First-principles data

## P-62m Pt2Ge(10-10) on F-43m BeS(110), fit 2
r2SCAN+rVV10 results
remark: this method failed a lab check: work of separation
work of separation W_sep: 1.05 J m⁻²

## cubic potassium chloride (100) on top of β-Ba2TiO4(001), fit 2
r2SCAN+rVV10 results
work of separation W_sep: 0.447 J m⁻²
shortest film–substrate distance: 2.54 Å
interface dipole Δ: 1.28 eV

## rutile ruthenium dioxide (100) on top of orthorhombic Ru5Si3(010)
r2SCAN+rVV10 results
work of separation W_sep: 2.86 J m⁻²
shortest film–substrate distance: 1.69 Å
interfacial contact potential: 1.07 eV

## fcc platinum(100) on top of cubic niobium carbide (100)
r2SCAN+rVV10 results
work of separation W_sep: 3.60 J m⁻²
shortest film–substrate distance: 2.08 Å
interfacial contact potential: 2.08 eV

## hexagonal nickel nitride (10-11) on top of cubic copper(I) iodide (110)
r2SCAN+rVV10 results
remark: this method failed a lab check: work of separation
work of separation W_sep: 1.65 J m⁻²

## iridium(001) bonded to zircon-type hafnium silicate (100)
r2SCAN+rVV10 results
remark: this method failed a lab check: a work of adhesion's change between two substrates
work of separation W_sep: 1.26 J m⁻²
W_adh (upper limit 2 × metal surface energy): 1.26 J m⁻²
angle of contact: 130 deg

## hexagonal beryllium oxide (10-10) on top of orthorhombic barium disilicate (100)
r2SCAN+rVV10 results
work of separation W_sep: 0.459 J m⁻²
shortest film–substrate distance: 1.66 Å
interface dipole Δ: 1.87 eV

## Fm-3m Au(111) on P42/mnm TaO2(101), fit 2
r2SCAN+rVV10 results
work of separation W_sep: 1.83 J m⁻²
shortest film–substrate distance: 2.84 Å
interfacial contact potential: 1.86 eV